First-principles data

compound, system, functional, remark, segregation energy from a substitutional site in bulk WSi2 (negative if bound) (most stable site) [eV]
B substituting for Si at the (112)[1-10] symmetric tilt grain boundary in C11b WSi2, one solute atom per 0.82 nm², RPBE, not checked against measurements; the solute relaxes over 1 Å off that site, -1.43